compound; space group; system; functional; remark; result; lab value
SnGe3C2; P3m1; -; HSE06; -; calculated band gap E_g 0.00 eV; -
Pt3Te5Se; R3, #146; -; r2SCAN+D3(BJ); without LO-TO splitting; ω_max(Γ) 179 cm^-1; -
Sc4Au4Sn3Ge; P-43m; -; PET-OMat-S (machine-learned potential); -; "speed of sound (shear waves, polycrystal) 2.168 km s⁻¹; Debye temperature (elastic) 255.7 K"; -
VTaNb; P3m1, #156; -; r2SCAN; -; "phonon-limited in-plane resistivity ρ_ab at 300 K 43.05 micro-ohm cm; c-axis electron-phonon resistivity at 300 K 37.77 micro-ohm cm; λ 1.350; electron mean free path at 300 K 1.632 nm"; -
VSnTaS6; P3m1, #156; -; PBEsol+SOC; -; magnetization M 0.12 μB/atom; -
WNb4; C2/m, #12; -; PET-OMAD-S (machine-learned potential); -; frequency of the lowest Γ-point optical mode (negative values denote imaginary frequencies) 94.25 cm^-1; -
HgCdZn2Te4; P-4m2, #115; -; HSE06; -; calculated band gap E_g 1.30 eV; -
α-rhombohedral B; -; -1.2% biaxial strain in the (0001) plane; HISS; -; calculated smallest valence-to-conduction band gap at the same k-point 2.415 eV; B (amorphous): smallest direct gap = 2.08 eV (298 K, onset of direct absorption, tentative assignment, 0.37 um film, optical absorption)
FrPdH; Cmcm; -; BEEF-vdW; -; E_form -0.21 eV per atom; -
PtBiS; P213, #198; -; r2SCAN; -; "Poisson's ratio from the Hill-averaged bulk and shear moduli 0.345; isotropic aggregate V_P 3.688 km s⁻¹; speed of sound (shear waves, polycrystal) 1.795 km s⁻¹; Debye temperature (elastic) 216.2 K"; -
CsKSe; P42/mmc, #131; -; SG4; -; static k value 8.3; -
Cs2Sb2OTe3; P1, #1; -; r2SCAN; -; cell volume per atom 41.3 Å³/atom; -
BaMgS2; Pnma, #62; -; r2SCAN; -; "lattice parameter a 7.246 Å; b 4.139 Å; cell parameter along the c axis 14.09 Å; D_calc 3.549 g/cm^3; average nearest-neighbour interatomic distance 2.627 Å"; -
Fe6Ga2C; P4/mmm; -; HSE06; -; cell volume per atom 12.2 Å³/atom; -
Mg2Zn2S3Te; Amm2, #38; -1.2% uniaxial strain along [010]; r2SCAN; -; "strain energy 0.733 meV per atom; tension-positive uniaxial stress -0.845 GPa"; -
La3AuGa2; P4/mmm, #123; -; vdW-DF2; -; calculated band gap E_g 0.00 eV; -
YNiSb; F-43m; -2.4% biaxial strain in the (001) plane; PET-MAD-S 1.6+D3(BJ) (machine-learned potential); -; "strain energy 17.74 meV per atom; average in-plane stress (tensile positive) -6.047 GPa"; -
NbW4; I4/mmm; -; PBEsol; -; cell volume per atom 16.0 Å³/atom; -
CaCdSn2P4; I-4, #82; -; MN15-L; -; calculated smallest valence-to-conduction band gap at the same k-point 1.470 eV; -
Mg4Cu3Ga; P4/mmm; -; SevenNet-l3i5 (machine-learned potential); -; "C44 27.88 GPa; Poisson's ratio from the Hill-averaged bulk and shear moduli 0.379; isotropic aggregate V_P 4.377 km s⁻¹; speed of sound (shear waves, polycrystal) 1.934 km s⁻¹; Debye temperature (elastic) 255.4 K"; -
Cs6Te2SeS; P3, #143; -; PBEsol; -; "reciprocal of the direction-averaged inverse hole effective mass 1.177 m_0; modulus of rigidity (Hill average) 6.39 GPa; aggregate Young's modulus Y (VRH) 16.58 GPa; C11 21.48 GPa; C12 10.50 GPa"; -
Mg4Te3S; P-43m, #215; -; r2SCAN; -; "highest Γ-point phonon frequency of the simulation cell 299.7 cm^-1; ΔH_mix relative to MgTe (F-43m) and MgS (F-43m) 35.17 meV per atom"; -
SnPbBe2SeTe3; Pm; -; r2SCAN50+SOC; -; cell volume per atom 27.9 Å³/atom; -
B2NP; Pmc21; -3.6% biaxial strain in the (100) plane; HSE06; -; calculated smallest valence-to-conduction band gap at the same k-point 1.507 eV; -
K4IBrCl2F4; Amm2, #38; -4.5% biaxial strain in the (001) plane, other dimensions held; HSE06; -; calculated band gap E_g 3.07 eV; -
Lu2BiAsO8; C2, #5; -; TASK; -; calculated smallest valence-to-conduction band gap at the same k-point 2.413 eV; -
Sr2Ca2Sb2S; I4/mmm; -; GLLB-SC; -; m_e* 0.32 m_0; -
Ca3W2P6; I4/mmm, #139; -; PBEsol; -; E_form -0.52 eV per atom; -
TiPdCu2; Pmmn; on the lattice of TiPdAu2; PBEsol; -; room-temperature resistivity 47.8 micro-ohm cm; -
BaMgAgBi; F-43m, #216; -; MACE-MPA-0 (machine-learned potential); -; E_form -0.30 eV per atom; -
Sr3Cr2O6; I4/mmm; -; r2SCAN; -; "D_calc 5.133 g/cm^3; average nearest-neighbour interatomic distance 2.076 Å; lattice parameter a 3.884 Å; cell parameter along the c axis 19.86 Å; average of the 5 shortest interatomic distances from the Cr site 1.947 Å"; -
W3Mo3SnGe; R3, #146; -; r2SCAN+SOC; -; cell volume per atom 15.9 Å³/atom; -